Computed values

[HSE06 ΔSCF on r²SCAN geometries] Si2N2O (space group Cmc2_1, no. 36), aluminum-fluorine pair (Al_{Si}–F_{O}), charge 0, atom: N with 2 Si at 1.69 Å and 1 Al at 1.79 Å, 1.8 Å from the defect (remark: such values missed their lab check): N 1s core-level shift relative to the perfect crystal = -0.74 eV
[HSE06] low quartz (SiO2), germanium-magnesium pair (Ge_{Si}–Mg_{Si}), charge -1, spin 1/2, about C1 symmetry, nucleus: O with 1 Si at 1.61 Å and 1 Mg at 1.92 Å, 2.57 Å from the atom with the most spin (remark: HSE06, which gave the structure, may spread the hole too far): p contribution to the site's PAW-sphere spin magnetisation = 0.324 electrons
[PBEsol] NaCl-type AlN with 4.17% In and 4.17% Lu substitution on the cation sublattice, stress-free, one quasi-random Al44In2Lu2N48 cell (remark: the same calculation in r2SCAN+rVV10 missed its lab check): relative energy with respect to the wurtzite phase = 261.1 meV per formula unit
[r2SCAN] (Al, V):HfO2, antipolar orthorhombic Pbca, Al/(all cations) = 9.38%, V/(all cations) = 9.38%, stress-free, one quasi-random Hf26Al3V3O64 cell (remark: not checked against measurements): min(apc, bpc, cpc) = 4.957 Å, bpc (apc ≤ bpc ≤ cpc) = 5.043 Å, longest pseudocubic lattice parameter = 5.195 Å